trigonal In2Hf3S6 [P-31m, no. 162], (0001) face; r²SCAN; work function: 3.4 eV
tetragonal Hf3Ge [I-4, no. 82], (100) face; r²SCAN; work function: 3.7 eV
Cu6GaGe [P4/mmm], (113) surface; r²SCAN; work function: 4.7 eV
Ti3TaOs5Ge [P21/m], (001) surface; r²SCAN; work function: 4.1 eV
boron carbide (B13C2), (01-15) face; r²SCAN; work function: 5.0 eV
tetragonal ScPt5Ge [P4/mmm, no. 123], (113) face; r²SCAN; work function: 5.0 eV
orthorhombic Y2Pt [Pnma, no. 62], (011) face; r²SCAN; work function: 2.9 eV
hexagonal Li2Ca6NiCu3As6 [P-62m, no. 189], (10-12) face, NSP calculation; r²SCAN+rVV10; work function: 3.0 eV